Computed values

At the r2SCAN meta-GGA level, Sr2Ag in C2/m shows a ratio of absorption cross-section to particle volume for a small sphere suspended in water at wavelengths of 400 to 700 nm of 62 μm²/μm³ and a ratio of absorption cross-section to particle volume for a small sphere suspended in water at wavelengths of 700 to 1350 nm of 6.6 μm²/μm³.
According to r2SCAN meta-GGA, Sc3Pd12Al in P4/mmm, #123 has an avg. Bader charge (Sc) of 1.66 e, an avg. Bader charge (Pd) of -0.56 e and an avg. Bader charge (Al) of 1.69 e.
At the r2SCAN meta-GGA level, La3Ni6Zn2 in Im-3m, #229 shows a CIELAB lightness L* of 82, an a* of 1, a CIELAB b* of 4 and a C* value in CIELAB color space of 4.
According to r2SCAN meta-GGA, ScFeCoB2 in I-4m2, #119 has a total magnetic moment per atom of 0.53 μB per atom.
At the r2SCAN shifted to the HSE06 gap level, RbK(OH)Cl in P21/m, #11 shows a refractive index extrapolated to infinite wavelength of 1.53, an electronic dielectric constant of 2.35, a refractive index at 589 nm of 1.55, a zero-frequency electronic birefringence Δn(0) of 0.006, a birefringence at 589 nm of 0.005 and a νd of 53.
According to r2SCAN+U shifted to the HSE06 gap, vanadium(III) phosphate (VPO4) in Cc, #9 has a refractive index extrapolated to infinite wavelength of 1.90, an electronic dielectric constant of 3.62, a refractive index at 589 nm of 1.94, a zero-frequency electronic birefringence Δn(0) of 0.168, a birefringence at 589 nm of 0.183 and a νd of 32.
At the r2SCAN+rVV10 level, C24H16Cu4N30 in P-1 shows a 24 component of the elastic stiffness tensor in Voigt notation of -0.6 GPa, a 25 component of the elastic stiffness tensor in Voigt notation of 0.2 GPa, a 26 component of the elastic stiffness tensor in Voigt notation of -7.6 GPa, a 34 component of the elastic stiffness tensor in Voigt notation of -2.6 GPa, a 35 component of the elastic stiffness tensor in Voigt notation of -0.7 GPa and a 36 component of the elastic stiffness tensor in Voigt notation of -1.6 GPa.
According to r2SCAN meta-GGA, C15 HfCo2 in Fd-3m, #227 has a Hf local moment of -0.28 Bohr magnetons and a Co local moment of 1.34 Bohr magnetons.
According to r2SCAN meta-GGA, Li2AgHgF8 in P-1, #2 has an enthalpy of formation of -1.89 eV/atom.
At the r2SCAN meta-GGA level, TiIrZn2 in P21/m, #11 shows a PDOS(EF) of titanium 3d orbitals per eV per atom of Ti of 0.75, a PDOS(EF) of iridium 5d orbitals per eV per atom of Ir of 0.35 and a PDOS(EF) of zinc 3d orbitals per eV per atom of Zn of 0.014.
According to r2SCAN meta-GGA, Mg3Si2 in P4/mbm, #127 has an average Bader volume of Mg of 7.2 Å³ and an average Bader volume of Si of 36.7 Å³.
According to r2SCAN+rVV10 shifted to the HSE06 gap, SrCeAgSe2S in Cmcm has a refractive index extrapolated to infinite wavelength of 2.34, an electronic dielectric constant of 5.46, a refractive index at 589 nm of 2.43, a zero-frequency electronic birefringence Δn(0) of 0.043, a birefringence at 589 nm of 0.048 and a direct absorption onset at α = 1 μm⁻¹ of 2.88 eV.
At the r2SCAN+rVV10 level, Sr8Sb5S in I-4 shows a 16 component of the elastic stiffness tensor in Voigt notation of -5.7 GPa.
According to r2SCAN meta-GGA, Gd3CmZr4O14 in R-3m has a conduction-band effective mass of 0.76 m0.
At the r2SCAN+U level, manganese(III) arsenate (MnAsO4) in Pnma, #62 shows a largest magnetic moment from the spin density integrated over an atomic sphere of 3.30 Bohr magnetons and an energy change from the most favourable altermagnetic order to the most favourable competing order of -2.3 meV per magnetic atom.
According to r2SCAN meta-GGA, Mg11In13 in Cmmm, #65 has an atomic volume of 23.0 Å³/atom.